r2SCAN predicts that Rb2Te3O7 (P-1, #2) has a formation energy of -1.34 eV atom⁻¹.